Q: What does vdW-DF-cx give for the Ho-Rh compound HoRh (space group Pm3̄m, no. 221) (remark: 4f moments left out)?
A: The Rh spin moment is 0.00 Bohr magnetons.

Q: What does r2SCAN+D3 give for Heusler Rh₂MnSn (space group Fm3̄m, no. 225)?
A: The Rh spin moment is 0.52 Bohr magnetons and the Mn spin moment is 3.99 Bohr magnetons.